Computed values

[SCC-DFTB (tight binding)] cubic Ag(311) surface (space group Fm-3m), 7.3 Å thick: surface energy = 1.2 J/m²; vs experimental value: Ag (Fm-3m): mean surface energy = 1.12 J/m² (polycrystal)
[PBEsol] HgAsP (space group R3m), (11-20) surface, 5.2 Å film: surface energy = 0.4 J/m²
[PBEsol] tetragonal Ag4NiSc5(110) surface (space group P4/mmm), 9.3 Å thick: surface energy = 1.3 J/m²
[PET-OMat-S (machine-learned potential)] monoclinic InPdPt(010) surface (space group C2/m), 6.2 Å thick: surface energy = 1.2 J/m²